DFT results

[r2SCAN] SiS2 in I4122, temperature: 300: lattice thermal conductivity κ_L in the c direction at 300 K from the phonon BTE with the r2SCAN functional = 5.92 W m⁻¹ K⁻¹
[r2SCAN] Mg3ZnS4 in P-43m, temperature: 300: lattice thermal conductivity κ_L in the c direction at 300 K from the phonon BTE with the r2SCAN functional = 17.63 W m⁻¹ K⁻¹
[r2SCAN] AlN, temperature: 300: lattice thermal conductivity κ_L in the c direction at 300 K from the phonon BTE with the r2SCAN functional = 311.55 W m⁻¹ K⁻¹ [measured: thermal conductivity = 285 W/(m K) (300 K)]
[r2SCAN] AlMg2SbN4 in I-4, tetragonal, temperature: 300: lattice thermal conductivity κ_L in the c direction at 300 K from the phonon BTE with the r2SCAN functional = 56.26 W m⁻¹ K⁻¹